When CaHfO2F2 (R3m) is calculated with SevenNet-0 (machine-learned potential), the formation energy is -3.58 eV/atom.
We ran DFT-PBE on Ga3Sb2As (No. 156) (-1.5% biaxial strain in the (0001) plane) and found that its density of states within about 0.2 eV of the Fermi energy is 0.026 states/eV per atom.